{"formula": "otherwise hydrogen-saturated 2×1 silicon (001) surface", "case": "band of the antisymmetric Ge-H stretch of GeH2 bonded to two Ge (one mode per cell) at the reacting site after the step Ge2H6(g) → Ge2H5* + H* (at the two atoms of one dimer (bare Si and bare Ge)), 2.4 nm² surface cell", "xc": "r2SCAN+rVV10", "remark": "not checked against measurements; the product may have lower forms", "out-of-plane IR intensity per cell [km/mol]": 9.3}
{"formula": "amorphous HfO2 surface model (OH coverage = 6.7 nm⁻²)", "case": "band of the bend of OH bonded to two Hf (the 5th highest in wavenumber of 6 such; one mode per cell), 1.2 nm² surface cell", "xc": "DFT (PBEsol)", "remark": "not checked against measurements; one small patch, and a learned potential made the glass; rough, from few k-points", "IR band intensity per simulation cell (sum over both field directions parallel to the surface) [km/mol]": 84}
{"formula": "α-cristobalite SiO2(101) slab bearing 4.9 single silanols (≡Si-OH) per square nanometer of surface", "case": "band of the Si-O stretch of OH bonded to Si (mixed with the motion of the slab's own bonds; 2 modes per cell) at the reacting site after the step O-HfCl3* + tBuOH → O-HfCl2(OtBu)* + HCl (earlier: HfCl4 binds at O-H and loses Cl as HCl), 1.6 nm² surface cell", "xc": "rev-vdW-DF2", "remark": "not checked against measurements; the product may have lower forms", "out-of-plane IR intensity per cell [km/mol]": 53}
{"formula": "pristine Ir(111)", "case": "band of the antisymmetric deformation of CH3 bonded to N (the lower in wavenumber of 2 such; one mode per cell) at the reacting site before the step NMe2* + H* → HNMe2 (earlier: HNMe2 dissociates at a bond to H), 1.0 nm² surface cell", "xc": "r2SCAN+rVV10", "remark": "not checked against measurements", "out-of-plane IR intensity per cell [km/mol]": 0.0}
{"formula": "hydroxylated α-Al2O3(0001) (15.3 bridging OH/nm²)", "case": "band of the antisymmetric Ru-C stretch of C bonded to O and Ru (mixed with the skeletal bend at Ru bonded to six C and O; one mode per cell) at the reacting site after the step Ru(chd)(CO)3 → Ru(chd)(CO)2* + CO (chd = 1,3-cyclohexadiene), 1.4 nm² surface cell", "xc": "r2SCAN+rVV10", "remark": "not checked against measurements; the product may have lower forms", "out-of-plane IR intensity per cell [km/mol]": 0.9}
{"formula": "AlN(10-10) passivated with one OH group on every outermost Al and one H atom on every outermost N", "case": "band of the Al-O stretch of OH bonded to Al (2 modes per cell) at the reacting site after the step O-H* + HfCl4 → O-HfCl3* + HCl, 0.9 nm² surface cell", "xc": "rev-vdW-DF2", "remark": "not checked against measurements; the product may have lower forms", "out-of-plane IR intensity per cell [km/mol]": 14}
{"formula": "amorphous InGaZnO4 surface model (OH coverage = 6.9 nm⁻²)", "case": "band of the Hf-O stretch of OH bonded to Hf and In (one mode per cell) at the reacting site before the step O-HfCl3* + H2O → O-HfCl2(OH)* + HCl (earlier: HfCl4 binds at O-H and loses Cl as HCl), 1.2 nm² surface cell", "xc": "DFT (PBEsol)", "remark": "not checked against measurements; one small patch, and a learned potential made the glass; other bonds also changed, which the equation doesn't show; rough, from few k-points", "IR band intensity per simulation cell (sum over both field directions parallel to the surface) [km/mol]": 480}
{"formula": "TiN(111), with a full layer of F in the places of the next N", "case": "band of the symmetric Ti-F stretch of F bonded to three Ti (mixed with the motion of the slab's own bonds; the lower in wavenumber of 2 such; 11 modes per cell), 0.9 nm² surface cell", "xc": "DFT (PBEsol)", "remark": "not checked against measurements; an idealized termination; less sure, as it couples to atoms that were held", "out-of-plane IR intensity per cell [km/mol]": 0.0}
{"formula": "(0001) surface of β-Si3N4 bearing 6.0 NH2 and 6.0 NH per square nanometer", "case": "band of the bend of CH bonded to two C (mixed with the C-C stretch of CH bonded to two C; the 2nd highest in wavenumber of 9 such; one mode per cell) at the reacting site after the step N-H* + SiPh(OMe)3 → N-SiPh(OMe)2* + MeOH, 1.5 nm² surface cell", "xc": "DFT (PBEsol)", "remark": "not checked against measurements; the product may have lower forms", "out-of-plane IR intensity per cell [km/mol]": 1.3}
{"formula": "clean Ge(100)-p(2×2) with buckled dimers", "case": "band of the antisymmetric Si-C stretch of CH3 bonded to Si (mixed with the rock of CH3 bonded to Si; one mode per cell) at the reacting site after the step SiMe3(NMe2) → SiMe3* + NMe2*, 1.3 nm² surface cell", "xc": "DFT (PBEsol)", "remark": "not checked against measurements; the product may have lower forms; rough, from few k-points", "IR band intensity per simulation cell (sum over both field directions parallel to the surface) [km/mol]": 16}
{"formula": "pristine W(110)", "case": "band of the rock of CH3 bonded to Si and W (the lower in wavenumber of 2 such; 3 modes per cell) at the reacting site after the step SiMe3(NMe2) → SiMe3* + NMe2*, 1.1 nm² surface cell", "xc": "rev-vdW-DF2", "remark": "not checked against measurements; the product may have lower forms", "out-of-plane IR intensity per cell [km/mol]": 0.2}
{"formula": "pristine Mo(110)", "case": "band of the symmetric Mo-F stretch of F bonded to three Mo (one mode per cell) at the reacting site before the step F* + BF2* → BF3 (earlier: BF3 dissociates at its bond to F), 1.1 nm² surface cell", "xc": "r2SCAN+rVV10", "remark": "not checked against measurements", "out-of-plane IR intensity per cell [km/mol]": 2.1}
{"formula": "pristine Ru(0001)", "case": "band of the wag of CH2 bonded to N and Ru (mixed with the rock of CH3 bonded to N; one mode per cell) at the reacting site after the step NMe2* → MeN=CH2* + H* (earlier: NMe2 is adsorbed alone), 1.0 nm² surface cell", "xc": "rev-vdW-DF2", "remark": "not checked against measurements; the product may have lower forms", "out-of-plane IR intensity per cell [km/mol]": 0.2}
{"formula": "pristine Cu(110)", "case": "band of the rock of CH3 bonded to Si (the higher in wavenumber of 2 such; 3 modes per cell) at the reacting site after the step SiMe3(NMe2) → SiMe3* + NMe2*, 1.1 nm² surface cell", "xc": "r2SCAN+rVV10", "remark": "not checked against measurements; the product may have lower forms", "out-of-plane IR intensity per cell [km/mol]": 57}
{"formula": "zinc-blende ZnS(110), with one H2S for each top Zn, a third of them split into SH and H", "case": "band of the wag of SH2 bonded to Zn (mixed with the rock of SH2 bonded to Zn; the higher in wavenumber of 2 such; one mode per cell) at the reacting site after the step S-H* + SiMe3(NMe2) → S-SiMe3* + HNMe2, 1.2 nm² cell", "xc": "r2SCAN+rVV10", "remark": "not checked against measurements; the product may have lower forms", "out-of-plane IR intensity per cell [km/mol]": 0.3}
{"formula": "pristine Pt(111)", "case": "band of the antisymmetric Pt-O stretch of O bonded to three Pt (2 modes per cell) at the reacting site after the step RuO4 → RuO3* + O*, 1.1 nm² surface cell", "xc": "r2SCAN+rVV10", "remark": "not checked against measurements; the product may have lower forms", "out-of-plane IR intensity per cell [km/mol]": 0.0}
{"formula": "bare Rh(111)", "case": "band of the scissor of NH2 bonded to N and Rh (one mode per cell) at the reacting site after the step N2H4 → NHNH2* + H* (N2H4 dissociates at a bond to H), 1.0 nm² cell", "xc": "DFT (PBEsol)", "remark": "not checked against measurements; the product may have lower forms", "out-of-plane IR intensity per cell [km/mol]": 19}
{"formula": "Si0.5Ge0.5(100) with OH on the Si atom and H on the Ge atom of every dimer, alternating sides along the row", "case": "band of the skeletal bend at Si bonded to three C and O (mixed with the motion of the slab's own bonds; one mode per cell) at the reacting site after the step O-H* + SiMe3(NMe2) → O-SiMe3* + HNMe2, 1.2 nm² surface cell", "xc": "rev-vdW-DF2", "remark": "not checked against measurements; one random arrangement of the alloy; the product may have lower forms", "out-of-plane IR intensity per cell [km/mol]": 3.2}